crystal	system	theory	remark	ε_∞ (mean)
tetragonal P42/nmc ZrO₂ with Ca substituting 3.12% of the cation sites and charge-compensating vacancies on 1.56% of the O sites	epitaxially strained to the (111) plane of the polar phase at -2% biaxial strain, in its own lowest-energy orientation, single Zr₃₁CaO₆₃ SQS	DFT-r2SCAN	not checked against measurements; the tetragonal cell is distorted, and is tetragonal only on average	4.78
dual cation-doped m-HfO₂ (P21/c) with Y on 6.25% and Ti on 3.12% of cation sites and charge-compensating vacancies on 1.56% of O sites	no applied stress, one SQS realization with cell contents Hf₂₉Y₂TiO₆₃	r²SCAN+rVV10	not checked against measurements	4.56
tetragonal (P42/nmc) ZrO₂ co-doped with 6.25 at.% Y and 6.25 at.% Nb (cation basis)	no applied stress, one SQS realization with cell contents Zr₂₈Y₂Nb₂O₆₄	DFT-r2SCAN	not checked against measurements	5.07
P21/c monoclinic phase of HfO₂ with Sr dopants at 6.25% of cation sites and charge-neutralizing O vacancies at 3.12% of sites	no applied stress, one SQS realization with cell contents Hf₃₀Sr₂O₆₂	DFT-HSE06	not checked against measurements	4.16
monoclinic (P21/c) ZrO₂ with Sc on 6.25% of cation sites and F on 3.12% of anion sites	no applied stress, one SQS realization with cell contents Zr₃₀Sc₂O₆₂F₂	DFT-HSE06	not checked against measurements	4.43
t-HfO₂ (space group P42/nmc) with uncompensated vacancies on 3.12% of the O sublattice	epitaxially constrained to the polar phase's -2% biaxially strained (001) plane, in its own most stable orientation, Hf₃₂O₆₂ cell	r²SCAN+rVV10	not checked against measurements	5.11
titanium-doped Hf₀.₅Zr₀.₅O₂, monoclinic P21/c polymorph, 12.5% cation-site doping	no applied stress, one SQS realization with cell contents Hf₁₄Zr₁₄Ti₄O₆₄	DFT (LDA)	not checked against measurements	5.42
monoclinic (P21/c) ZrO₂ with Gd on 12.5% of cation sites and F on 6.25% of anion sites	no applied stress, one SQS realization with cell contents Zr₂₈Gd₄O₆₀F₄	DFT (LDA)	not checked against measurements	5.04